compound, symmetry, case, observed, theory, remark, result
Mg3AuAg2, No. 123, -, -, DFT-HSE06, -, mean atomic volume 18 A^3/atom
Na2LaBiTe2S2, No. 10, -, -, DFT-HSE06, doubtful: it includes the strain energy of another functional's geometry, E_form -1.2 eV/atom
ordered In0.25Ga0.625Al0.125P, No. 156, -, -, DFT-HSE06, -, calculated direct band gap 1.565 eV; hole effective mass (harmonic mean over directions) 0.366 mₑ
B3 MgSe, -, -, -, DFT-PBEsol, -, ε_s 7
CaSn2S3, No. 139, -, -, DFT-r2SCAN, -, mean atomic volume 24 A^3/atom
fluorite-type CoSi2, Fm-3m, -, "Debye temperature = 520 K (calorimetric, low-temperature specific heat)", PET-OMAD-S (machine-learned potential), -, "longitudinal sound speed in the polycrystalline material 7.755 km/s; speed of sound (shear waves, polycrystal) 4.057 km/s; Debye temperature derived from elastic moduli 582.2 K"
ordered MoS0.5SeTe0.5, No. 156, in the Hf2SSe2Te lattice, -, SCAN+rVV10, -, electronic DOS in a window of about ±0.2 eV centered on the Fermi energy 0.660 states/eV per atom; spin polarization near E_F 98.53 %; largest atomic spin magnetic moment 2.084 μB
AlScIn2N4, Cmmm, -, -, revPBE0, -, calculated band-gap energy 2.8 eV
In4NAs3, No. 38, -, -, WC, -, mean atomic volume 25 A^3/atom
RbKAuSb, No. 11, -, -, rev-vdW-DF2, -, E_form -0.5 eV/atom
H2HgNCl, No. 51, -, -, HSE06+D3, without LO-TO splitting, highest Γ-point phonon frequency 3404 cm^-1
In2GaTe2Se, No. 164, -, -, DFT (LDA), -, E_form -0.3 eV/atom